Computed values

Q: What does Boltzmann equation in PET-MAD, on a structure that the potential relaxed and DFT didn't give for MgSiN$_2$ (Pna2$_1$, no. 33) (temperature: 300)?
A: The share of the lattice thermal conductivity that is tunnelling between modes at 300 K by the Boltzmann equation in a learned potential is 0.67 %, the share of the heat-carrying phonons' scattering that is by four-phonon collisions at 300 K by the Boltzmann equation in a learned potential is 2.2 %, the free path beyond which half of the heat is carried at 300 K by the Boltzmann equation in a learned potential is 180.1 nm, the lattice thermal conductivity along a at 300 K by the Boltzmann equation in a learned potential is 47.48 W/(m K), the lattice thermal conductivity along b at 300 K by the Boltzmann equation in a learned potential is 51.30 W/(m K) and the lattice thermal conductivity along c at 300 K by the Boltzmann equation in a learned potential is 51.55 W/(m K).

Task: estimate the Boltzmann equation in PET-OMat, on a structure that the potential relaxed and DFT didn't result for V$_2$ZnO$_4$ (Fd$\bar{3}$m, no. 227) (temperature: 300).
Answer: share of the lattice thermal conductivity that is tunnelling between modes at 300 K by the Boltzmann equation in a learned potential 3.95 %, share of the heat-carrying phonons' scattering that is by four-phonon collisions at 300 K by the Boltzmann equation in a learned potential 4.5 %, free path beyond which half of the heat is carried at 300 K by the Boltzmann equation in a learned potential 67.3 nm, lattice thermal conductivity along a at 300 K by the Boltzmann equation in a learned potential 17.64 W/(m K), lattice thermal conductivity along b at 300 K by the Boltzmann equation in a learned potential 17.64 W/(m K) and lattice thermal conductivity along c at 300 K by the Boltzmann equation in a learned potential 17.64 W/(m K)

Q: What does Boltzmann equation in PET-MAD, on a structure that the potential relaxed and DFT didn't give for InCd$_2$AgSe$_4$ (I$\bar{4}$2m, no. 121) (temperature: 300)?
A: The share of the lattice thermal conductivity that is tunnelling between modes at 300 K by the Boltzmann equation in a learned potential is 9.60 %, the share of the heat-carrying phonons' scattering that is by four-phonon collisions at 300 K by the Boltzmann equation in a learned potential is 39.3 %, the free path beyond which half of the heat is carried at 300 K by the Boltzmann equation in a learned potential is 24.9 nm, the lattice thermal conductivity along a at 300 K by the Boltzmann equation in a learned potential is 1.18 W/(m K), the lattice thermal conductivity along b at 300 K by the Boltzmann equation in a learned potential is 1.18 W/(m K) and the lattice thermal conductivity along c at 300 K by the Boltzmann equation in a learned potential is 1.19 W/(m K).

Task: estimate the Boltzmann equation in PET-MAD, on a structure that the potential relaxed and DFT didn't result for BeF$_2$ (Pnma, no. 62) (temperature: 300).
Answer: share of the lattice thermal conductivity that is tunnelling between modes at 300 K by the Boltzmann equation in a learned potential 2.00 %, share of the heat-carrying phonons' scattering that is by four-phonon collisions at 300 K by the Boltzmann equation in a learned potential 14.0 %, free path beyond which half of the heat is carried at 300 K by the Boltzmann equation in a learned potential 9.5 nm, lattice thermal conductivity along a at 300 K by the Boltzmann equation in a learned potential 10.57 W/(m K), lattice thermal conductivity along b at 300 K by the Boltzmann equation in a learned potential 23.86 W/(m K) and lattice thermal conductivity along c at 300 K by the Boltzmann equation in a learned potential 0.71 W/(m K)

Task: estimate the Boltzmann equation in PET-MAD, on a structure that the potential relaxed and DFT didn't result for ScO$_2$H (Pnma, no. 62) (temperature: 300).
Answer: share of the lattice thermal conductivity that is tunnelling between modes at 300 K by the Boltzmann equation in a learned potential 2.55 %, share of the heat-carrying phonons' scattering that is by four-phonon collisions at 300 K by the Boltzmann equation in a learned potential 6.3 %, free path beyond which half of the heat is carried at 300 K by the Boltzmann equation in a learned potential 29.6 nm, lattice thermal conductivity along a at 300 K by the Boltzmann equation in a learned potential 9.07 W/(m K), lattice thermal conductivity along b at 300 K by the Boltzmann equation in a learned potential 10.90 W/(m K) and lattice thermal conductivity along c at 300 K by the Boltzmann equation in a learned potential 23.73 W/(m K)

Q: What does Boltzmann equation in PET-MAD, on a structure that the potential relaxed and DFT didn't give for ZnBe4S5 (I-4) (temperature: 300)?
A: The share of the lattice thermal conductivity that is tunnelling between modes at 300 K by the Boltzmann equation in a learned potential is 0.56 %, the share of the heat-carrying phonons' scattering that is by four-phonon collisions at 300 K by the Boltzmann equation in a learned potential is 4.9 %, the free path beyond which half of the heat is carried at 300 K by the Boltzmann equation in a learned potential is 249.6 nm, the lattice thermal conductivity along a at 300 K by the Boltzmann equation in a learned potential is 30.03 W/(m K), the lattice thermal conductivity along b at 300 K by the Boltzmann equation in a learned potential is 30.03 W/(m K) and the lattice thermal conductivity along c at 300 K by the Boltzmann equation in a learned potential is 28.24 W/(m K).

Task: estimate the Boltzmann equation in PET-OMat, on a structure that the potential relaxed and DFT didn't result for TaAl$_6$Ni$_{18}$TlO$_{30}$ (R$\bar{3}$, no. 148) (temperature: 300).
Answer: share of the lattice thermal conductivity that is tunnelling between modes at 300 K by the Boltzmann equation in a learned potential 45.31 %, share of the heat-carrying phonons' scattering that is by four-phonon collisions at 300 K by the Boltzmann equation in a learned potential 11.5 %, free path beyond which half of the heat is carried at 300 K by the Boltzmann equation in a learned potential 10.4 nm, lattice thermal conductivity along a at 300 K by the Boltzmann equation in a learned potential 1.81 W/(m K), lattice thermal conductivity along b at 300 K by the Boltzmann equation in a learned potential 1.81 W/(m K) and lattice thermal conductivity along c at 300 K by the Boltzmann equation in a learned potential 2.09 W/(m K)

Q: What does Boltzmann equation in PET-MAD, on a structure that the potential relaxed and DFT didn't give for Cu$_3$AgO$_2$ (R$\bar{3}$m, no. 166) (temperature: 300)?
A: The share of the lattice thermal conductivity that is tunnelling between modes at 300 K by the Boltzmann equation in a learned potential is 6.11 %, the share of the heat-carrying phonons' scattering that is by four-phonon collisions at 300 K by the Boltzmann equation in a learned potential is 17.7 %, the free path beyond which half of the heat is carried at 300 K by the Boltzmann equation in a learned potential is 6.7 nm, the lattice thermal conductivity along a at 300 K by the Boltzmann equation in a learned potential is 2.55 W/(m K), the lattice thermal conductivity along b at 300 K by the Boltzmann equation in a learned potential is 2.55 W/(m K) and the lattice thermal conductivity along c at 300 K by the Boltzmann equation in a learned potential is 3.38 W/(m K).

Task: estimate the Boltzmann equation in PET-MAD, on a structure that the potential relaxed and DFT didn't result for Sc$_2$BeS$_4$ (Fd$\bar{3}$m, no. 227) (temperature: 300, grain: 20).
Answer: share of the lattice thermal conductivity that is tunnelling between modes at 300 K by the Boltzmann equation in a learned potential 2.44 %, share of the heat-carrying phonons' scattering that is by four-phonon collisions at 300 K by the Boltzmann equation in a learned potential 4.8 %, free path beyond which half of the heat is carried at 300 K by the Boltzmann equation in a learned potential 55.4 nm, lattice thermal conductivity along a at 300 K by the Boltzmann equation in a learned potential 12.21 W/(m K), lattice thermal conductivity along b at 300 K by the Boltzmann equation in a learned potential 12.21 W/(m K) and lattice thermal conductivity along c at 300 K by the Boltzmann equation in a learned potential 12.21 W/(m K)

Q: What does Boltzmann equation in PET-MAD, on a structure that the potential relaxed and DFT didn't give for ZnMgPI (P$\bar{3}$m1, no. 164) (temperature: 300)?
A: The share of the lattice thermal conductivity that is tunnelling between modes at 300 K by the Boltzmann equation in a learned potential is 6.25 %, the share of the heat-carrying phonons' scattering that is by four-phonon collisions at 300 K by the Boltzmann equation in a learned potential is 6.8 %, the free path beyond which half of the heat is carried at 300 K by the Boltzmann equation in a learned potential is 14.4 nm, the lattice thermal conductivity along a at 300 K by the Boltzmann equation in a learned potential is 3.29 W/(m K), the lattice thermal conductivity along b at 300 K by the Boltzmann equation in a learned potential is 3.29 W/(m K) and the lattice thermal conductivity along c at 300 K by the Boltzmann equation in a learned potential is 0.62 W/(m K).

Task: estimate the Boltzmann equation in PET-OMat, on a structure that the potential relaxed and DFT didn't result for NiMgO$_2$ (R$\bar{3}$m, no. 166) (temperature: 300).
Answer: share of the lattice thermal conductivity that is tunnelling between modes at 300 K by the Boltzmann equation in a learned potential 1.48 %, share of the heat-carrying phonons' scattering that is by four-phonon collisions at 300 K by the Boltzmann equation in a learned potential 7.0 %, free path beyond which half of the heat is carried at 300 K by the Boltzmann equation in a learned potential 37.0 nm, lattice thermal conductivity along a at 300 K by the Boltzmann equation in a learned potential 22.34 W/(m K), lattice thermal conductivity along b at 300 K by the Boltzmann equation in a learned potential 22.34 W/(m K) and lattice thermal conductivity along c at 300 K by the Boltzmann equation in a learned potential 18.93 W/(m K)

Task: estimate the Boltzmann equation in PET-MAD, on a structure that the potential relaxed and DFT didn't result for Al$_4$BeS$_7$ (C2, no. 5) (temperature: 300).
Answer: share of the lattice thermal conductivity that is tunnelling between modes at 300 K by the Boltzmann equation in a learned potential 0.71 %, share of the heat-carrying phonons' scattering that is by four-phonon collisions at 300 K by the Boltzmann equation in a learned potential 5.4 %, free path beyond which half of the heat is carried at 300 K by the Boltzmann equation in a learned potential 135.4 nm, lattice thermal conductivity along a at 300 K by the Boltzmann equation in a learned potential 18.20 W/(m K), lattice thermal conductivity along b at 300 K by the Boltzmann equation in a learned potential 15.69 W/(m K) and lattice thermal conductivity along c at 300 K by the Boltzmann equation in a learned potential 18.43 W/(m K)